Calculations on Pd5Cu2Ag2 [P-1] with DFT (r2SCAN) yield a ⟨q_Bader⟩(Pd) of -0.14 e, a ⟨q_Bader⟩(Cu) of 0.26 e and a ⟨q_Bader⟩(Ag) of 0.09 e.